Simulation summary

According to DFT-HSE06, a Li–Ca defect pair (Li_i–Ca_Hf) in monoclinic hafnium oxide (charge 0, spin 1/2, about C1 symmetry, nucleus: Ca with 7 O at 2.21 to 2.41 Å and 1 Li at 2.34 Å, part of the defect, 2.36 Å from the atom with the most spin) (remark: this charge is never the stable one; the isotropic part lacks core polarization) has a principal ⁴³Ca hyperfine coupling smallest in magnitude of -0.86 MHz, a ⁴³Ca hyperfine tensor eigenvalue of intermediate absolute value of -0.90 MHz and a principal ⁴³Ca hyperfine coupling largest in magnitude of -5.95 MHz.